Within r²SCAN molecular dynamics, the recoil ejection of MoN from the surface of clean Mo(100) surface after addition of 1.3 N/nm² (kick along the outward normal to the group MoN as a whole with ligands that it shared with its neighbours, which has 9 Mo-Mo and 4 N-Mo bonds to the surface and whose Mo lies 0.60 Å below the highest atom, 0.79 nm² cell at 0 K, one trajectory after a recoil of 8.047 eV, the departing fragment being the kicked atoms with any ligands that hung on them, less any that have broken away) is found to have an E_kin,n of the outgoing fragment at 190.84 fs of 0.17 eV and an E_kin,n of the outgoing fragment at 202.06 fs of 0.52 eV.
The recoil ejection of AlF from the surface of clean Al(111) surface after addition of 14.5 F/nm² (kick along the outward normal to the group AlF as a whole, which has 1 Al-Al and 4 Al-F bonds to the surface and whose Al lies 1.46 Å below the highest atom, 0.83 nm² cell at 0 K, one trajectory after a recoil of 8.315 eV, the departing fragment being the kicked atoms with any ligands that hung on them, less any that have broken away) was studied in r²SCAN molecular dynamics, where its E_kin,n of the outgoing fragment at 134.68 fs equals 0.64 eV, its E_kin,n of the outgoing fragment at 170.64 fs equals 0.40 eV and its E_kin,n of the outgoing fragment at 222.94 fs equals 0.15 eV.
The recoil ejection of SiH from the surface of Si0.5Ge0.5(100)-(2 × 1) with singly H-capped dimer atoms and 6.5 × 10¹⁴ cm⁻² of added O (kick along the outward normal to the group SiH as a whole, which has 3 Si-O bonds to the surface and whose Si lies 1.21 Å below the highest atom, 1.22 nm² cell at 0 K, one trajectory after a recoil of 19.42 eV, the departing fragment being the kicked atoms with any ligands that hung on them, less any that have broken away) was studied in r²SCAN molecular dynamics, where its E_kin,n of the outgoing fragment at 4.81 fs equals 16.83 eV, its E_kin,n of the outgoing fragment at 9.77 fs equals 12.07 eV, its E_kin,n of the outgoing fragment at 16.8 fs equals 6.50 eV, its E_kin,n of the outgoing fragment at 25.07 fs equals 2.72 eV and its E_kin,n of the outgoing fragment at 47.26 fs equals 0.74 eV.
Within r²SCAN molecular dynamics, the recoil ejection of Hf from the surface of hydroxylated monoclinic HfO2(-111), with 2.3 terminal OH and 2.3 bridging OH per nm², then modified (OH replaced by Br: 0.8 per nm²) (kick along the outward normal to the Hf atom, which has 6 Hf-O and 1 Hf-Br bonds to the surface and lies 2.12 Å below the highest atom, 1.31 nm² cell at 0 K, one trajectory after a recoil of 22.12 eV, the departing fragment being the kicked atoms with any ligands that hung on them, less any that have broken away) is found to have an E_kin,n of the outgoing fragment at 11.8 fs of 19.93 eV, an E_kin,n of the outgoing fragment at 22.3 fs of 16.63 eV, an E_kin,n of the outgoing fragment at 34.3 fs of 12.97 eV, an E_kin,n of the outgoing fragment at 49.3 fs of 8.93 eV, an E_kin,n of the outgoing fragment at 67.3 fs of 4.98 eV and an E_kin,n of the outgoing fragment at 94.3 fs of 1.93 eV.